Calculated properties

A neutral Te monovacancy (site 1 of 5) in Sn2Ge5Se2Te5 (Cm) (42 atoms per supercell, pure elements as reference) was studied in DFT-PBEsol, where its formation energy equals 2.2 eV. Sc2Au4ZnGa (R-3m) was studied in DFT-r2SCAN, where its density of states within about 0.2 eV of the Fermi level equals 0.441 states/eV per atom. A Nb-on-Ti substitution in Ti2IrRhNi2Al2 (P-4m2) (sublattice concentration 1/8) was studied in BEEF-vdW, where its density of states within about 0.4 eV of the Fermi level equals 0.854 states/eV per atom. Within DFT (LDA), neutral interstitial Cl in Sc7CoCl12 (R-3) (40 atoms per supercell, pure elements as reference) (remark: doubtful: it includes the strain energy of another functional's geometry) is found to have a formation energy of -1.7 eV.